Within r²SCAN, an O atom (bonded to 1 In and 2 Ga at 1.90 to 2.18 Å) in In-Ga-Zn oxide (amorphous, 1:4:1 metal atomic ratio) (melt-quench model no. 5, without defects) (remark: such values missed their lab check; a learned potential made the glass) is found to have a quadrupole coupling C_Q of ¹⁷O of 4.40 MHz and a field-gradient asymmetry η of 0.81.

HCO on acac-precovered Rh(211) (1.7 acac/nm²) (1.78 nm² cell, acac: acetylacetonate) was studied in optB88-vdW//rev-vdW-DF2 (remark: the same calculation in rev-vdW-DF2 missed its lab check on clean surfaces; the clean surface's cell may differ in width), where its change in adsorption energy from the clean surface (positive if weaker) equals -0.14 eV.

Within rev-vdW-DF2, the band of the N-C stretch of CH3 bonded to N (mixed with the N-C stretch of CH2 bonded to C and N; C-C stretch of CH3 bonded to C; the 2nd highest in wavenumber of 3 such; 2 modes per cell) at the reacting site after the step O-H* + Hf(NEtMe)4 → O-Hf(NEtMe)3* + HNEtMe on SiO₂ (amorphous, surface OH: 4.1 nm⁻²) (1.5 nm² surface cell) (remark: such values missed their lab check in r2SCAN+rVV10; one small patch, and a learned potential made the glass; the product may have lower forms) is found to have a harmonic wavenumber (intensity-weighted mean) of 1106 cm-1.

The B recoil in cubic BN (F-43m, no. 216) (E_PKA = 61.6 eV, single run, coordination 4 N, 184-atom box, 0 K, recoil angle ≈3° to [-1-1-1] and 68° to a PKA-to-neighbor bond vector, impact parameter b = 0.2 Å for N 4.7 Å ahead) was studied in r²SCAN molecular dynamics, where its distance of the struck atom from its site (at 258.78 fs) equals 0.15 Å.